Calculated properties

1. B2Al4N5P (space group No. 156): DFT-PBEsol volume 10.2 Å³ per atom
2. CaTl2O2 (space group No. 166): r2SCAN+rVV10 volume 19.0 Å³ per atom
3. CsVN2 (space group No. 227): DFT-PBEsol volume 17.7 Å³ per atom
4. SrMgAuGe2 (space group No. 119): HSE12+SOC volume 21.6 Å³ per atom